crystal; symmetry; case; theory; work function [eV]
Pd2Cu(110) slab; I4/mmm, #139; 9.6 Å thick film; DFT-HSE06; 5.01
VCo3Ga2(110) slab; P4/mmm, #123; 11.4 Å thick film; DFT-r2SCAN; 4.82
Hf2TaSe6; -; neutral Hf-on-Ta antisite in a sheet, 36-atom cell; DFT-HSE06; 4.95
Mg4YCu2(10-11) slab; R-3m, #166; 12.2 Å thick film; DFT-HSE06; 3.66
ScGeTe3; P21/m, #11; 2D form, 2L; DFT-HSE06; 5.52
Y2ScAg; P4/mmm; (110) surface, 7.4 Å film; DFT-PBEsol; 3.12
TiCo2Al2(100) slab; I4mm, #107; 11.2 Å thick film; DFT-HSE06; 3.85
Co2N; -; (100)-oriented slab, ~8 Å thick, outermost Co replaced by Ir; DFT-HSE06; 5.16